DFT results

bixbyite diindium trioxide, (C_O + V_O) complex, charge +1, spin 1/2, about C1 symmetry, nucleus: In with 4 O at 2.06 to 2.30 Å and 1 C at 2.12 Å, 2.12 Å from the atom with the most spin | hybrid DFT (HSE06) (remark: this charge is never the stable one) | quadrupole coupling eQVzz/h of ¹¹⁵In: -338 MHz | field-gradient asymmetry η: 0.14 | net spin on the atom (in its Voronoi cell): -0.005 electrons | net s spin on the atom (in its PAW sphere): -0.010 electrons | net p spin on the atom (in its PAW sphere): -0.004 electrons | net d spin on the atom (in its PAW sphere): 0.005 electrons